Simulation summary

When Sr3TaF11 (Fmmm) (element: F, temperature: 800, vacancies: 0) is calculated with PET-MAD corrected by r2SCAN+rVV10, by classical dynamics, the log₁₀ of the MD-simulated 800 K F self-diffusivity D* (defect-free lattice, DFT-corrected machine-learning potential, may be an upper limit) is -5.97 cm²/s, the log F-ion conductivity (or upper bound) of the defect-free crystal at 800 K is -1.00 log₁₀ of S/cm and the Arrhenius activation energy of fluorine diffusivity in the pristine bulk crystal from MD simulations using a DFT-corrected machine-learning potential is 0.36 eV.